DFT results

- ordered Mg0.5Cd0.5GeAs2 in P222_1, 2 + 2 superlattice: MACE-MPA-0 (machine-learned potential) mean atomic volume 26.0 Å^3/atom
- ordered Sc0.25In0.5Ga0.25N in R-3m: PBEsol a-axis length 3.195 Å, c-axis length 31.02 Å, crystallographic density D_x 7.274 g cm⁻³, nearest-neighbor distance averaged over all atoms 2.226 Å, avg. distance from In to its 6 NNs 2.306 Å
- SnSSe, sheet, two layers, turned 180°, S over S: r2SCAN+D3(BJ) (remark: doubtful) electron affinity (EA) 5.08 eV
- ordered Zn0.5Hg0.5S in P3m1: Stillinger-Weber (force field) K_0 87 GPa
- ordered Mo0.5W0.5O3 in P2_1/m, 2 + 2 superlattice: PET-OMAD-S (machine-learned potential) K_0 142 GPa
- Se2Sn, sheet: rev-vdW-DF2 (remark: doubtful: it includes the strain energy of another functional's geometry) formation energy per atom -0.26 eV per atom
- GaIn2Sb3 in P3m1: revPBE (remark: doubtful: it includes the strain energy of another functional's geometry) formation energy per atom -0.16 eV per atom
- Bi2S3, sheet, two layers, turned 180°, S over Bi: LDA electron affinity (EA) 5.61 eV
- Bi2MnTe4, sheet: r2SCAN+rVV10 maximum site-projected spin moment 4.333 μB
- MnCoPt3Ni3 in Pmmm, 2 + 2 superlattice: PBE magnetic moment 1.03 μB/atom
- ordered MgSe0.5S0.5 in P4/nmm, 2 + 2 superlattice: r2SCAN mean atomic volume 19.0 Å^3/atom
- PdPtSe2Te2 in P3m1, 1 + 1 superlattice: r2SCAN density of states within about 0.4 eV of the Fermi energy 0.351 states/eV per atom